Calculated properties

| Formula | Space group | Case | Method | Bulk modulus B_0 [GPa] |
|---|---|---|---|---|
| Au2CaMg | No. 123 | - | PBEsol | 71 |
| InNiScZn | No. 216 | - | optPBE-vdW | 93 |
| Au3CaSi | No. 107 | - | PET-OMat-S (machine-learned potential) | 83 |
| AsBCa3O3 | No. 194 | - | MACE-MPA-0+D3(BJ) (machine-learned potential) | 70 |
| Cu2LiS2Se2V | No. 3 | - | PBEsol | 27 |
| BiSbAlS4I | Cm | - | HSE06+D3(BJ) | 38 |
| BiCu2GaO6 | No. 146 | - | PBEsol | 144 |
| CaTeO4 (calcium tellurate) | No. 13 | - | PBEsol | 102 |
| ordered Ba0.5Sr0.5SeO4 | No. 148 | - | MACE-MPA-0+D3(BJ) (machine-learned potential) | 46 |
| P2ScTi | No. 123 | - | HSE06 | 125 |
| As6CdGe3Zn2 | No. 5 | - | PET-MAD-S 1.6 (machine-learned potential) | 63 |
| AlAu2LiZn | No. 156 | - | PBEsol | 90 |
| Na2P2PdPtS8 | No. 69 | - | MACE-MPA-0 (machine-learned potential) | 27 |
| PtSn2Te6 | No. 164 | - | rev-vdW-DF2 | 44 |
| Nb2TaMo3 | P2/m | - | PBEsol | 236 |
| GaS4SrTl | No. 125 | - | MACE-MPA-0 (machine-learned potential) | 30 |
| CuPdSn8 | No. 21 | - | PBEsol | 65 |
| CuIn3P2Te2 | P-4m2 | - | PET-MAD-S 1.6 (machine-learned potential) | 56 |
| B4MoSi | No. 191 | - | MACE-MPA-0 (machine-learned potential) | 186 |
| CaLaPd2Sb2 | P-3m1 | - | PBEsol | 65 |
| Ag3Pt | No. 12 | - | EAM (force field) | 139 |
| Pd4VW | No. 123 | - | PET-OMAD-S (machine-learned potential) | 210 |
| GeC2O4 | C2/c | - | rVV10 | 17 |
| PdAuSn | I4mm | - | HSE06 | 122 |
| BrCaNSr | No. 10 | - | LDA | 61 |
| HfTiC2 | Pmmn | - | PBEsol | 254 |
| O6SeTe | No. 155 | 2 + 2 superlattice | PBEsol | 112 |
| ordered Rb0.75K0.25I2 | No. 8 | - | PBEsol | 9 |
| CGe2Si2Ta | No. 44 | - | PET-MAD-S 1.6 (machine-learned potential) | 110 |
| Ga4Pt3Sr | No. 123 | - | HSE06 | 99 |
| Bi2S2Se | R3m | - | MACE-MPA-0+D3(BJ) (machine-learned potential) | 41 |
| Ti3Pt2Si | P4/mmm | - | HSE06 | 192 |